Computed values

β-Si3N4 (P63/m), P on Si's site next to interstitial H, charge -1, spin 1/2, about C1 symmetry, nucleus: N with 3 Si at 1.72 to 1.74 Å, 3.0 Å from the atom with the most spin; r2SCAN on HSE06 geometries (remark: this charge is never the stable one; in a test radical the isotropic part was over 25% off the all-electron value); isotropic ¹⁴N hyperfine coupling a: 5.86 MHz; axial ¹⁴N hyperfine coupling b (A∥ = a + 2b): 2.08 MHz
bare GaN(10-10), S atom (in C2H5S; bonded to C, and to Ga of the surface) of reacted EtSH (split into C2H5S (on Ga) and H (on N)), coverage 1.01 per nm²; PBEsol ΔSCF on r2SCAN+rVV10 geometries (remark: not checked against measurements; other products may be lower); core-level S 2p3/2 binding-energy shift (relative to S bonded to H and C in gaseous EtSH): -2.58 eV
Sn at an Ta site in a-Ta$_{2}$N, mean over sites; PBEsol on r2SCAN geometries (remark: not checked against measurements; a learned potential made the glass); substitution energy (against bulk Sn and bulk Ta): 2.23 eV
slab of Si(110) whose top-layer atoms are each capped with one H, etch step Cl2(g) → Cl (on a further Si) + Cl (on the site's own Si and its neighbour H), with the surface's Si-H (the named bond) parted (the first reaction of Cl2 near the Si-H end group's bond of (*Si)(*SiH)2SiH), 1.25 nm² cell; RPBE//r2SCAN+rVV10 (remark: not checked against measurements); adsorption energy before reaction (negative if bound): 0.02 eV; reaction energy (from the separated reactants to the product): 0.07 eV